1. hexagonal zinc sulfide, (10-10) plane strained biaxially by +1.5%, remaining dimensions unchanged: GGA-PBEsol ⟨dNN⟩ 2.338 Å, shortest center-to-vertex distance in the S coordination polyhedron 2.338 Å, longest center-to-vertex distance in the S coordination polyhedron 2.352 Å
2. TaNb2C3 (Immm, No. 71), (100) plane strained biaxially by -3.6%, remaining dimensions unchanged: GGA-PBE ⟨dNN⟩ 2.160 Å, shortest center-to-vertex distance in the Nb coordination polyhedron 2.160 Å, longest center-to-vertex distance in the Nb coordination polyhedron 2.209 Å
3. Hf3S4Se2 (P-3m1, No. 164), (0001) plane strained biaxially by +2%, remaining dimensions unchanged: PBE+D3(BJ) ⟨dNN⟩ 2.596 Å, shortest center-to-vertex distance in the Se coordination polyhedron 2.666 Å, longest center-to-vertex distance in the Se coordination polyhedron 2.666 Å
4. HfZr2Nb2N5 (Immm, No. 71), (001) plane strained biaxially by +3%, remaining dimensions unchanged: GGA-PBEsol ⟨dNN⟩ 2.248 Å, shortest center-to-vertex distance in the Nb coordination polyhedron 2.223 Å, longest center-to-vertex distance in the Nb coordination polyhedron 2.306 Å
5. ZrSi2O6 (C222, No. 21), -3% strain along the [010] axis, no transverse cell relaxation: GGA-PBEsol ⟨dNN⟩ 1.650 Å, shortest center-to-vertex distance in the Zr coordination polyhedron 1.936 Å, longest center-to-vertex distance in the Zr coordination polyhedron 1.936 Å
6. Sb2Se3 (antimony selenide), sheet, biaxially strained in plane by +1%: GGA-PBEsol ⟨dNN⟩ 2.689 Å, thickness d from the bottommost to the topmost atom 5.907 Å, shortest center-to-vertex distance in the Sb coordination polyhedron 2.609 Å, longest center-to-vertex distance in the Sb coordination polyhedron 3.011 Å
7. IrCuAl3 (P3m1, No. 156), (10-10) plane strained biaxially by -3.6%, remaining dimensions unchanged: GGA-PBE ⟨dNN⟩ 2.419 Å, shortest center-to-vertex distance in the Cu coordination polyhedron 2.398 Å, longest center-to-vertex distance in the Cu coordination polyhedron 2.842 Å
8. InAlNSb (P3m1, No. 156), +2% strain along the [0001] axis, no transverse cell relaxation: GGA-PBE ⟨dNN⟩ 2.186 Å, shortest center-to-vertex distance in the N coordination polyhedron 1.881 Å, longest center-to-vertex distance in the N coordination polyhedron 1.881 Å
9. TiN (titanium nitride), in the unit cell of HfN: GGA-PBEsol ⟨dNN⟩ 2.245 Å, avg. NN distance at the Ti site (6 neighbors) 2.245 Å
10. MoB (I41/amd), +3% uniaxial strain along [100], other dimensions held: GGA-PBEsol ⟨dNN⟩ 2.107 Å, shortest center-to-vertex distance in the B coordination polyhedron 1.866 Å, longest center-to-vertex distance in the B coordination polyhedron 1.904 Å
11. NbMo5N6 (C2/m), +3% uniaxial strain along [001], other dimensions held: r²SCAN ⟨dNN⟩ 2.175 Å, shortest center-to-vertex distance in the Mo coordination polyhedron 2.157 Å, longest center-to-vertex distance in the Mo coordination polyhedron 2.306 Å
12. Pb2ZrTiO6 (PZT 50/50) (Pmm2, No. 25), [001], [100] shear strain component = +1.5%: GGA-PBE ⟨dNN⟩ 2.034 Å, shortest center-to-vertex distance in the Zr coordination polyhedron 1.960 Å, longest center-to-vertex distance in the Zr coordination polyhedron 2.126 Å